Calculated properties

Formula, Symmetry, System, Method, Remark, Result
one V atom on a freestanding ML h-BN membrane with a tetra-vacancy (N site and its three nearest-neighbour sites empty), -, -, rev-vdW-DF2 on r2SCAN+rVV10 geometries, the same calculation in r2SCAN+rVV10 missed its lab check, "binding energy at the global-minimum site with respect to the free atom, positive if bound 9.34 eV; energy at the most stable site relative to an adatom on the pristine sheet -8.57 eV"
dissociation of adsorbed SiH(CH3)3 into adsorbed Si(CH3)3 and H on Si-precovered Ru(0001) (11.8 Si atoms per nm²), -, A = 1.02 nm², harmonic transition-state theory on r2SCAN+rVV10//rev-vdW-DF2, "the same calculation in rev-vdW-DF2 missed its lab check on clean surfaces' barriers; the surface itself rearranges; the layer rearranges into a lower form than its reference; counts from the reactant's rearranged layer; may be too fast, as any rise to the separated fragments isn't counted", base-10 logarithm of the forward reaction rate constant in s⁻¹ at 200 °C 9.7; base-10 logarithm of the forward reaction rate constant in s⁻¹ at 300 °C 10.0; base-10 logarithm of the forward reaction rate constant in s⁻¹ at 400 °C 10.3
gaseous CuCl(OH), -, name: chloro(hydroxo)copper, ωB97M-V//ωB97X-D3(BJ), not checked against measurements; the double hybrid and the other functionals disagree, electron affinity at the fixed neutral geometry 3.24 eV; electron affinity (adiabatic) 3.33 eV; vertical detachment energy (VDE) of the anion 3.53 eV
the gas-phase ion-pair formation e⁻ + Ru(CO)3(N2) → Ru(CO)2(N2)⁻ + CO⁺ + e⁻, -, -, r2SCAN-D4//ωB97X-D3(BJ), not checked against measurements, thermodynamic threshold energy at 0 K 13.93 eV
F replacing O in amorphous Al2O3 between tungsten (110) electrodes, -, "interface 1, 1.9 Å from the electrode's outermost plane, site bonded to 1 Al and 3 W, 8.8×10¹³ /cm²", PBEsol, one site in one model, defect-to-electrode electron transfer (Bader charge analysis) 0.34; charge state of the F atom by Bader charge partitioning -0.85 e
low-density amorphous structure of InGaZnO4 at 5.53 grams per cubic centimetre, -, "O atom (bonded to 2 In, 1 Ga and 1 Zn; 2.37 Å from the defect) at an O vacancy (charge +2; the missing O was bonded to 3 Ga and 1 Zn; nearest metals Ga at 2.1 Å, Zn at 2.3 Å, Ga at 2.4 Å, Ga at 2.4 Å and Ga at 3.1 Å)", HSE06 on r2SCAN geometries, such values missed their lab check; a learned potential made the glass, ¹⁷O QCC (C_Q) 3.80 MHz
amorphous In-Ga-Zn oxide (In:Ga:Zn = 4:1:1), -, "O atom (bonded to 3 In and 1 Ga; 3.09 Å from the defect) at an O vacancy holding one H (charge +1; as H on metal; the missing O was bonded to 2 In, 1 Ga and 1 Zn; nearest metals Ga at 2.0 Å, Zn at 2.2 Å, In at 2.4 Å, In at 2.6 Å and In at 2.8 Å)", r2SCAN, such values missed their lab check; a learned potential made the glass, ¹⁷O QCC (C_Q) 3.19 MHz; quadrupole asymmetry parameter η 0.75
gas-phase reaction C6H5NH2 + cyclo[OSiH2OSiH2OSiH2] → C6H5NHSiH2OSiH2OSiH2OH, -, second reactant: a molecular model of a siloxane ring of three Si; surface modeled: silica, ωB97X-D3(BJ), -, entropy of the singlet transition state relative to the separated reactants at 298 K and 1 bar -174.5 J/(mol K); vibrational zero-point component of Δ‡H on the singlet PES referenced to the separated reactants 1.2 kJ/mol
α-quartz silica, -, "fluorine substitutional on oxygen (FO), charge +1, C1 symmetry, atom: the defect's F, with 2 Si as neighbours", r2SCAN, -, highest local vibrational mode (LVM) frequency with only this atom allowed to move 544 cm-1; Einstein wavenumber along the intermediate principal axis (all other atoms fixed) 328 cm-1; Einstein wavenumber along the softest principal axis (all other atoms fixed) 248 cm-1
diamond cubic Si, Fd-3m, "interstitial C next to interstitial N, in its lowest form at each charge", HSE06, -, "lowest eigenvalue of the elastic dipole tensor in charge state -1, with the Fermi level at the VBM (positive for lattice expansion) -1.4 eV; second-largest principal value of the elastic dipole tensor P_ij at q = -1 with the Fermi level at the valence band edge (positive sign for expansion) 4.6 eV; largest eigenvalue of the defect force-dipole tensor at charge -1, with the Fermi level at the valence band edge (positive when the defect expands the lattice) 25.2 eV"
gaseous AlH2(iPr), -, name: dihydrido(isopropyl)aluminium, CCSD(T)//ωB97X-D3(BJ), -, vertical ionization energy 9.47 eV; adiabatic ionization energy (AIE) 8.48 eV
gas-phase reaction Zr(NMe2)4(NH3) → Zr(NMe2)4 + NH3, -, -, ωB97M(2)//PBE0-D3(BJ), not checked against measurements, reaction enthalpy for bond cleavage at 298 K 41.9 kJ/mol